We ran HSE on SnSi₁₃ (#44) and found that its calculated maximum bandgap in the neighbourhood of the Fermi energy is 0.688 eV and its calculated gap between the highest occupied and lowest unoccupied levels is 0.688 eV.
When a (001) film of RhSb (about 10 Å thick, with As for the outermost Sb) is calculated with DFT-LDA (remark: doubtful), the density of states within about 0.2 eV of the Fermi energy is 0.522 states/eV per atom.
We ran GGA-PBEsol on ScMg₂Cu₂ (#2) (remark: doubtful: the cells may differ in a second way, such as a distortion that only some of them made, so their differences needn't come from the stated change) and found that its mean interatomic distance between scandium and its 6 nearest neighbouring atoms is 2.659 angstrom.
We ran SOGGA on a neutral Mg vacancy (VMg) (next to 7 Mg and 7 Pd) in Mg₄Pd₃ (#148) (28-atom supercell, Mg-rich conditions) (remark: doubtful: a label or description may not fit the structure that was computed) and found that its defect formation energy is 0.24 eV.
When Nb₇Mn₆ (#166) is calculated with r²SCAN, the calculated electronic band gap is 0.00 eV.
When Ti-site Hf (HfTi) in TiBrI₂ (#38) (site fraction 1/8) is calculated with DFT-LDA, the calculated maximum bandgap in the neighbourhood of the Fermi energy is 0.297 eV and the calculated gap between the highest occupied and lowest unoccupied levels is 0.000 eV.
When Ca-site Ta (TaCa) in CaGa₄O₇ (#15) (site fraction 1/4) is calculated with r²SCAN, the ΔE_sub is 6.22 eV.
We ran GGA-PBEsol on Zr2NbAg (P4/mmm) and found that its calculated electronic band gap is 0.00 eV.
When Ge-site Re (ReGe) in GeS₂ (#122) (site fraction 1/10) is calculated with AM05, the net spin magnetic moment per cell is 0.999 μ_B and the largest atomic spin magnetic moment is 0.566 μ_B.
When BeZnS₂ (#26) is calculated with PET-OMAD-S (machine-learned potential), the volume is 16.6 A^3/atom.
We ran PET-MAD-S 1.6 (machine-learned potential) on the Ba₃Ge₄ (100) surface (#71) (4.2 Å slab) and found that its specific surface energy is 0.57 J/m^2.
We ran MS-B86bl on the Y₅InSe₄ (110) surface (#87) (12.9 Å slab) (remark: doubtful: it includes the strain energy of another functional's geometry) and found that its specific surface energy is 0.63 J/m^2.